DFT results

formula, symmetry, system, theory, result
thenardite (Na2SO4), -, +3% biaxial strain in the (001) plane, WC, computed direct band gap 4.847 eV
ordered In0.5Sc0.5N, No. 156, at 6 GPa, HSE06, computed direct band gap 2.550 eV
Cl2 I2 Mn1 Ni1, No. 8, +2.4% uniaxial strain along [001], rev-vdW-DF2, first-shell Mn bond distance (max.) 2.529 Å; avg. transverse strain εT -0.621 %
AgAu3S2, C2/m, -, PBE, volume 23 Å3/atom